Computed values

Task: estimate the r2SCAN+rVV10 result for the reaction RuCpEt(CO)2 → Ru(C5H5)Et(CO)* + CO* (RuCpEt(CO)2 = dicarbonyl(cyclopentadienyl)(ethyl)ruthenium) at a full inhibitor layer of (dimethylamino)trimethylsilane (bound by SiMe3(NMe2) → SiC5H14N* + ½ H2; 1.9 per nm²) on Ru (0001), bare (A = 1.57 nm² per cell) (remark: not checked against measurements; the inhibitors move aside, over an unknown barrier; the top may be a constrained point on the way into the layer).
Answer: ETS − E(separated reactants) -0.13 eV and ΔETS = ETS(with inhibitor) − ETS(without inhibitor), best site on each surface 3.04 eV